Calculated properties

A-type La₂O₃, Si_La–N_O, charge +1, spin 1/2, on the O site with 6 La at a mean 2.73 Å, about Cs symmetry, nucleus: La with 6 O at 2.37 to 2.68 Å and 1 N at 2.69 Å, 2.69 Å from the atom with the most spin, mean of 2 alike by PBEsol on HSE06 geometries (remark: this charge is never the stable one; the isotropic part lacks core polarization) => A_iso(¹³⁹La) -17.1 MHz, lanthanum-139 axial hyperfine parameter b (with A∥ = a + 2b) 3.00 MHz
monoclinic HfO2 (P21/c), Al on Hf's site next to La on Hf's site, charge -1, spin 1/2, about C1 symmetry, nucleus: La with 8 O at 2.23 to 3.26 Å, part of the defect, 2.47 Å from the atom with the most spin by PBEsol on HSE06 geometries (remark: this charge is never the stable one; the isotropic part lacks core polarization) => A_iso(¹³⁹La) 83.3 MHz, lanthanum-139 axial hyperfine parameter b (with A∥ = a + 2b) 23.4 MHz
monoclinic ZrO₂, Ti_Zr–La_Zr, charge -2, spin 1/2, about C1 symmetry, nucleus: La with 7 O at 2.27 to 2.48 Å, part of the defect, 3.8 Å from the atom with the most spin by PBEsol on HSE06 geometries (remark: hardly checked against measurements for such a metal; the isotropic part lacks core polarization) => A_iso(¹³⁹La) 4.81 MHz, lanthanum-139 axial hyperfine parameter b (with A∥ = a + 2b) 0.58 MHz